compound; space group; system; theory; remark; result
AlInSeTe; Pm; -; LDA; -; hole mass (harmonic mean over directions) 0.188 m_e
CsRbPdCl6; F-43m; -; PBEsol+SOC; doubtful; hole mass (harmonic mean over directions) 1.738 m_e
Ag5PS4; Cmc2_1; -; PBEsol; -; hole mass (harmonic mean over directions) 0.717 m_e
Li2Sr6SbAsO12; R-3; -; PBEsol+D3; -; hole mass (harmonic mean over directions) 2.086 m_e
Si2SeS3; C2; -; PBE; -; "hole mass (harmonic mean over directions) 1.345 m_e; shear modulus (Hill average) 17.61 GPa; Young's modulus (Hill average) 42.18 GPa; highest zone-centre vibration of the computed cell 518.4 cm⁻¹; energy of mixing from SiS2 and SiSe2 in the I-42d structure 4.972 meV/atom; Poisson's ratio (Hill average) 0.197"
Pt2Sn2S3Se5; Pm; -; rev-vdW-DF2; -; hole mass (harmonic mean over directions) 0.370 m_e
ZrNCl; R-3m; freestanding sheet, 1 layer; rev-vdW-DF2; -; hole mass (harmonic mean over directions) 3.026 m_e
Sn3TiS7Se; Cm; -; PBE+D3(BJ); -; hole mass (harmonic mean over directions) 0.657 m_e
In3Al2GaS3Se3; Cm; -; PBE+D3(BJ); -; "hole mass (harmonic mean over directions) 0.332 m_e; energy of mixing from InGaSSe and InAlSSe in the P3m1 structure -2.821 meV/atom"
Mo2WS4Se2; Cm; freestanding sheet, 2 layers; PBE+D3(BJ); -; hole mass (harmonic mean over directions) 1.056 m_e
M-TaYO4; C2/c; -; PBEsol; -; hole mass (harmonic mean over directions) 1.875 m_e
Al2GaInO6; R3; -; PBE; doubtful; hole mass (harmonic mean over directions) 1.912 m_e
Zn6Cd3Mg3Se11S; P31m; -; PBEsol; -; "hole mass (harmonic mean over directions) 0.337 m_e; energy of mixing from MgCdZn2S4 and MgCdZn2Se4 in the P3m1 structure 4.508 meV/atom"
Ga2AlInAsPSb2; Cm; -; AM05; -; "hole mass (harmonic mean over directions) 0.082 m_e; energy of mixing from InGa3AsPSb2 and InAl3AsPSb2 in the Cm structure -6.684 meV/atom"
Sb4Se3Te3; C2/m; freestanding sheet, 2 layers; PBE+D3; -; hole mass (harmonic mean over directions) 0.428 m_e
Sc2BiO4Br; P4/mmm; -; r2SCAN; -; hole mass (harmonic mean over directions) 1.272 m_e
Ga4In2P2Sb3As; P1; -; r2SCAN; -; "hole mass (harmonic mean over directions) 0.088 m_e; energy of mixing from InGa2PAs2 and InGa2PSb2 in the Imm2 structure 9.495 meV/atom"
Al6PSb3As2; Pm; -; mBJ; -; hole mass (harmonic mean over directions) 0.276 m_e
InAgI4; P2/m; -; PBEsol; -; hole mass (harmonic mean over directions) 0.808 m_e
Al4Sb3As; P-43m; -; PBE; -; "hole mass (harmonic mean over directions) 0.168 m_e; shear modulus (Hill average) 31.26 GPa; Young's modulus (Hill average) 78.48 GPa; highest zone-centre vibration of the computed cell 342.9 cm⁻¹; energy of mixing from AlAs and AlSb in the F-43m structure 22.74 meV/atom"
Sb2Te3; Pnma; sheet, 1 layer; PBE+D3(BJ); doubtful; hole mass (harmonic mean over directions) 0.491 m_e
Mo2S2SeTe; Pm; freestanding sheet, 2 layers; r2SCAN+rVV10; -; hole mass (harmonic mean over directions) 2.025 m_e
Y2VPO8; I-4m2; -; PBEsol; doubtful; hole mass (harmonic mean over directions) 4.384 m_e
Cd4RbK3Cl12; Im-3m; -; PBE; doubtful; hole mass (harmonic mean over directions) 0.708 m_e
AlGaCu2O4; Pnnm; -; revPBE; doubtful; hole mass (harmonic mean over directions) 4.530 m_e
Pb5Sn2GeTe2Se6; Cm; -; rVV10; -; hole mass (harmonic mean over directions) 0.387 m_e
BiSb3Se3Te3; Cm; freestanding sheet, 2 layers; PBE+D3; -; hole mass (harmonic mean over directions) 0.478 m_e
SnGeSi18; Cm; -; GFN1-xTB (tight binding); doubtful: the gap is so narrow that the bands may be inverted; hole mass (harmonic mean over directions) 0.273 m_e
InGaAl4N6; R3; -; PBE; -; "hole mass (harmonic mean over directions) 0.887 m_e; energy of mixing from GaAl2N3 and InAl2N3 in the R3 structure -1.469 meV/atom"
In2TaVO8; Amm2; -; r2SCAN; doubtful; hole mass (harmonic mean over directions) 1.832 m_e
Sr4H7F; P-43m; -; r2SCAN; -; "hole mass (harmonic mean over directions) 0.477 m_e; shear modulus (Hill average) 27.92 GPa; Young's modulus (Hill average) 68.32 GPa; highest zone-centre vibration of the computed cell 1022 cm⁻¹; energy of mixing from SrF2 and SrH2 in the Fm-3m structure -0.078 meV/atom; Poisson's ratio (Hill average) 0.223"
Sn3Se4S2; P-1; sheet, 2 layers; PBE+D3(BJ); doubtful; hole mass (harmonic mean over directions) 0.401 m_e